Computed values

| formula | symmetry | functional | result | experiment |
|---|---|---|---|---|
| rhombohedral Sr3Ag2S4 | R-3m, no. 166 | r2SCAN+rVV10 | crystal density 4.61 g/cm3; energy above the lowest-energy combination of other phases 0 meV per atom; cohesive energy of the solid 4.40 eV/atom | - |
| TlCuZn14S16 | P3m1 | r2SCANh | crystal density 4.42 g/cm3; energy above the lowest-energy combination of other phases 21 meV per atom | - |
| rhombohedral MnMoO4 | R-3, no. 148 | r2SCAN+U+rVV10 | crystal density 4.18 g/cm3; energy above the lowest-energy combination of other phases 116 meV per atom | MnMoO4 (α, C2/m): density = 4.05 g/cm³ (297 K, pycnometry) |
| Hf2ZrAlC2 | P63/mmc | r²SCAN | volume per atom 15.5 Å³/atom | - |
| zinc-blende BP | - | r²SCAN | shear modulus 174 GPa; Young's modulus 388 GPa | shear modulus = 136 GPa, Young's modulus = 324 GPa |
| orthorhombic Zr3Si3TeSe2 | Cmm2, no. 35 | r²SCAN | crystal density 5.73 g/cm3; energy above the lowest-energy combination of other phases 9 meV per atom; cohesive energy of the solid 5.36 eV/atom; density of states at the Fermi energy 0.16 per eV per atom | - |
| cubic Ag3Ga3Te2O12 | Ia-3d, no. 230 | r²SCAN | formation energy per atom -1.22 eV/atom | - |
| hexagonal TaWC2 | P63/mmc, no. 194 | r²SCAN | formation energy per atom -0.24 eV/atom | - |
| tetragonal TaHg2Ga | P4/mmm, no. 123 | r²SCAN | formation energy per atom 0.29 eV/atom | - |
| triclinic Y6CdTcSi8O28 | P1, no. 1 | r²SCAN | shear modulus 61 GPa; Young's modulus 155 GPa | - |
| monoclinic Zr2GeO6 | C2/c, no. 15 | HSE | computed E_gap 5.55 eV | - |
| CoPSe | Pbca | r2SCAN+rVV10 | shear modulus 115 GPa; Young's modulus 274 GPa | - |
| monoclinic SbSe2 | C2/m, no. 12 | r2SCAN+rVV10 | computed monolayer E_g,dir − E_g 0.49 eV; monolayer ionization potential 5.25 eV; ΔE_vac across an isolated layer 0.00 eV; computed band gap increase from bulk to freestanding monolayer 0.39 eV; net magnetic moment per unit area of a freestanding monolayer 0 μB per nm² | - |
| trigonal GaZr2CS2 | P-3m1, no. 164 | r²SCAN | magnetic moment 0.00 μB/atom | - |
| BiHf23O48 | Cm | r²SCAN | formation energy per atom -3.63 eV/atom | - |
| cubic Co2ZnAl | Fm-3m, no. 225 | r²SCAN | magnetic moment 0.00 μB/atom | - |